First-principles data

Task: estimate the r2SCAN+rVV10 result for CdIn2SnAs4 (I-42m, no. 121).
Answer: shear modulus 27 GPa and Young's modulus 70 GPa

Task: estimate the r2SCAN result for CaZr3N4 (Pm-3m).
Answer: shear modulus 166 GPa and Young's modulus 401 GPa

Task: estimate the r2SCAN result for KOCN (Ima2).
Answer: shear modulus 15 GPa and Young's modulus 37 GPa

Task: estimate the r2SCAN result for ScTi2VC4 (Cmmm, no. 65).
Answer: shear modulus 179 GPa and Young's modulus 434 GPa

Task: estimate the r2SCAN result for V4CrRu (P3m1, no. 156).
Answer: shear modulus 82 GPa and Young's modulus 222 GPa

Task: estimate the r2SCAN result for Hf3BSe3 (P21/m).
Answer: shear modulus 60 GPa and Young's modulus 144 GPa

Task: estimate the r2SCAN+rVV10 result for Hg3Cd8MoTe12 (P1, no. 1).
Answer: shear modulus 9 GPa and Young's modulus 26 GPa

Q: What does r2SCAN give for MgInGaO4 (R3m, no. 160)?
A: The shear modulus is 67 GPa and the Young's modulus is 177 GPa.

Q: What does r2SCAN give for MnFePd5Cd (P4/mmm)?
A: The shear modulus is 59 GPa and the Young's modulus is 158 GPa.

Task: estimate the r2SCAN+U result for nickel(II) selenate (Cmcm, no. 63).
Answer: shear modulus 49 GPa and Young's modulus 124 GPa

Task: estimate the r2SCAN result for Fe5Pd7 (P4/mmm, no. 123).
Answer: shear modulus 67 GPa and Young's modulus 179 GPa

Task: estimate the r2SCAN result for Mn6Si2B (P-62m).
Answer: shear modulus 104 GPa and Young's modulus 248 GPa

Q: What does r2SCAN give for GaO (Pbca)?
A: The shear modulus is 49 GPa and the Young's modulus is 124 GPa.

Q: What does r2SCAN give for Fe2Co3Al (Cmmm, no. 65)?
A: The shear modulus is 123 GPa and the Young's modulus is 307 GPa.

Task: estimate the r2SCAN+U result for AgCrF4 (P21/c).
Answer: shear modulus 27 GPa and Young's modulus 71 GPa

Task: estimate the LDA result for Heusler Ni2ZrGa.
Answer: shear modulus 25 GPa and Young's modulus 73 GPa

Task: estimate the r2SCAN result for MgCu2-type TmAl2.
Answer: shear modulus 71 GPa and Young's modulus 168 GPa

Q: What does r2SCAN+U give for FeAs3O9 (Cc, no. 9)?
A: The shear modulus is 34 GPa and the Young's modulus is 82 GPa.

Task: estimate the PBEsol result for CoAl6Sn2 (P-62m, no. 189).
Answer: shear modulus 27 GPa and Young's modulus 74 GPa

Q: What does r2SCAN give for Hf3Ru3SiAs2 (P-62m, no. 189)?
A: The shear modulus is 94 GPa and the Young's modulus is 246 GPa.

Task: estimate the r2SCAN result for Zr2AuSb3 (P-4m2, no. 115).
Answer: shear modulus 42 GPa and Young's modulus 110 GPa

Q: What does r2SCAN give for BaZn2As2 (P-3m1)?
A: The shear modulus is 35 GPa and the Young's modulus is 87 GPa.

Q: What does r2SCAN+rVV10 give for Ba7Bi4O (C2/m, no. 12)?
A: The shear modulus is 11 GPa and the Young's modulus is 29 GPa.

Task: estimate the r2SCAN result for HfZnAl (Imma).
Answer: shear modulus 93 GPa and Young's modulus 224 GPa